According to HSE, the Mo_{i} defect in triclinic ordered GeSe0.25S0.75 in #2 (atomically ordered alloy, each species in equilibrium with its pure elemental phase) (remark: a lower state may be missing; a hybrid suits this metal reservoir poorly; not checked against measurements) has a defect formation energy at the valence band maximum (q = -2) of 4.76 eV and a defect formation energy at the valence band maximum (q = -4) of 7.78 eV. According to PBEsol ΔSCF on r2SCAN+rVV10 geometries, a C atom (in C10H24N3W; bonded to 3 H and C; one of 6 alike) of the adsorbed product of the step W(NtBu)2(NMe2)2 → W(NtBu)2(NMe2)* + NMe2* on clean TiN(100) (adsorption density 0.86 nm⁻²) (remark: not checked against measurements; the product may have lower forms; the hole is probably overscreened in this small cell) has a core-level C 1s binding-energy shift (relative to C bonded to 3 H and C in gaseous W(NtBu)2(NMe2)2, after adding the adsorbate-free surface's work function) of -1.57 eV. At the r2SCAN on HSE06 geometries level, the Si_{Zr}–Cl_{O} complex in baddeleyite (ZrO2) (charge 0, spin 1/2, on the O site with 3 Zr at a mean 2.09 Å, about C1 symmetry, nucleus: Zr with 6 O at 2.11 to 2.30 Å and 1 Cl at 2.54 Å, with the most spin) (remark: not checked against measurements; this charge is never the stable one) shows a quadrupolar coupling constant of ⁹¹Zr of -23.3 MHz. According to r2SCAN molecular dynamics, the recoil ejection of H from the surface of GaAs(110), with one OH on each top Ga and one H on each top As (kick along the outward normal to the H atom, which has 1 H-O bond to the surface and is outermost, 1.35 nm² cell at 0 K) (remark: not checked against measurements) has an estimated asymptotic outward kinetic energy of H for an initial recoil energy of 6.189 eV of 0.17 eV and an estimated asymptotic outward kinetic energy of H for an initial recoil energy of 7.44 eV of 1.69 eV.